- molybdenum oxide Mo$_{2}$O$_{3}$ in Pbca, double counting: following, bands: r2scan, kelvin: 600: r²SCAN+DMFT at 600 K fractional character of one magnetic ion type at the poorer band-gap edge from DMFT 0.00 %